First-principles data

the reaction iPr-dad* → CH3CH(CH2)NCHCHNCH(CH3)CH3* + H* on Al-terminated NiAl(100) (iPr-dad: 1,4-diisopropyl-1,4-diazabutadiene) was studied in RPBE//rev-vdW-DF2, where its activation barrier from the adsorbed reactant equals 1.35 eV and its energy of the transition state relative to the gas-phase reactant equals -0.73 eV.
the reaction POF3* → PF2O* + F* on Rh(100) was studied in optB88-vdW//rev-vdW-DF2 (remark: the same calculation in rev-vdW-DF2 missed its lab check), where its activation barrier from the adsorbed reactant equals 0.19 eV and its energy of the transition state relative to the gas-phase reactant equals -0.65 eV.
Within rev-vdW-DF2, the reaction Ni(CH2CHCH2)* → Ni(CH2CHCH)* + H* on Ni/Si-terminated NiSi(010) (axes b < a < c) (remark: this method missed its lab check) is found to have an activation barrier from the adsorbed reactant of 0.77 eV.
the transfer of a 1,3-cyclohexadiene ligand from adsorbed IrO(chd) to the Ir(100) surface to leave adsorbed IrO (chd: 1,3-cyclohexadiene) was studied in rev-vdW-DF2 (remark: this method missed its lab check; the barrier may be far too high, as the path may not begin at the reactant's lowest pose; DFT didn't follow the whole path; the saddle is mainly another motion than the bond's breaking), where its activation barrier from the adsorbed reactant equals 1.39 eV.